antipolar Hf0.5Zr0.5O2 (orthorhombic, Pbca, No. 61) with site occupancies of 6.25% La (cation) and 3.12% H (anion), relaxed lattice parameters and positions (zero stress), one Hf15Zr15La2O62H2 SQS, no configurational averaging / HSE06 on r2SCAN+rVV10 geometries (remark: not checked against measurements) / relative energy with respect to the ferroelectric Pca2_1 phase -3.9 meV per formula unit